Computed values

zinc-blende gallium(III) phosphide, lithium interstitial, atoms exchanged with reservoirs of the pure elements by rev-vdW-DF2 with HSE06 band edges (remark: a lower state may be missing; not checked against measurements) → formation energy (EF = Eg/2) 0.00 eV, most stable charge state with the Fermi level at midgap 1 e
α-cristobalite SiO2(101) with 4.9 single silanols per nm², band of the twist of CH2 bonded to two C (the lower in wavenumber of 2 such; one mode per cell) at the reacting site after the step Ru(chd)(CO)3 → Ru(chd)(CO)2* + CO (chd = 1,3-cyclohexadiene), 1.6 nm² cell by rev-vdW-DF2 (remark: such values missed their lab check in r2SCAN+rVV10; the product may have lower forms) → harmonic vibrational wavenumber ν̃ 1168 cm-1
borosilicate glass with four B for every 15 Si, containing one interstitial Ir atom, mean over the most stable site of each cell by r²SCAN (remark: not checked against measurements; the glass is a bond-switching model) → (2+/+) thermodynamic transition level above the valence band edge 1.07 eV, (+/0) thermodynamic transition level above the valence band edge 2.16 eV, (0/-) thermodynamic transition level above the valence band edge 4.20 eV
Zn₂SnO₄ (P₄₁₂₂) doped with Mo on 3.12% of the Zn sites (7.7×10²⁰ cm⁻³), uncharged dopants in a regular array, each next to 6 oxygen atoms, r2SCAN lattice as before doping, SOC ignored by LAK on r2SCAN geometries (remark: not checked against measurements) → ΔE_VBM (doped minus undoped, host cores aligned) -0.025 eV, unfolded spectral weight of the valence band maximum 88 %, percentage contribution of molybdenum to the valence band maximum (VBM) 0.1 %, VBM exchange splitting ΔEex (minority − majority) 0.006 eV, change in CBM energy due to doping, with the host atom cores as reference -0.003 eV, CBM spectral weight 99 %
adsorbed Cl atom on AlCl-precovered Ir(111), AlCl precoverage 4.8 × 10¹⁴ cm⁻², periodic surface cell of 1.03 square nanometres by optB88-vdW//rev-vdW-DF2 (remark: the same calculation in rev-vdW-DF2 missed its lab check on clean surfaces) → energy of adsorption (negative = exothermic) -2.97 eV, ΔE_ads relative to the clean surface (positive = weaker adsorption) 0.14 eV
β-Ga2O3 (space group C2/m), Li on Ga's site next to Ti on Ga's site, charge 0, spin 1/2, on the Ga site with 4 O at a mean 1.84 Å and the Ga site with 6 O at a mean 2.00 Å, about C1 symmetry, nucleus: Ga with 4 O at 1.82 to 1.86 Å, 3.3 Å from the atom with the most spin by DD-PBE0 on HSE06 geometries (remark: the isotropic part lacks core polarization) → A_iso(⁶⁹Ga) -15.3 MHz, dipolar hyperfine coupling T(⁶⁹Ga) (A∥ = A_iso + 2T) 0.47 MHz
amorphous indium gallium zinc oxide with an atomic ratio of In:Ga:Zn = 5:1:6, O atom (bonded to 2 In and 2 Zn; 3.75 Å from the defect) at interstitial H (charge -1; as a hydroxyl; nearest metals Ga at 2.4 Å, In at 2.5 Å, Ga at 2.5 Å, Zn at 2.6 Å and Zn at 2.6 Å) by LAK on r2SCAN geometries (remark: such values missed their lab check; a learned potential made the glass; it may ionize in a larger cell; metals trap two of the electrons, and in HSE06 such forms are almost never as stable as charge +1; includes a lasting rearrangement of the glass) → ¹⁷O C_Q 3.46 MHz
pristine MgO(100), ordered monolayer of the phosphonic acid C4H11O3P (R-PO(OH)2 → RPO3H* + H*, R = butyl, H* on a surface anion), 3.25 molecules/nm², 2 per cell by BEEF-vdW on rev-vdW-DF2 geometries (remark: this kind of calculation missed its lab check; such changes were mostly too negative) → ΔWF upon coating (vacuum-level offset, band bending not included) 1.10 eV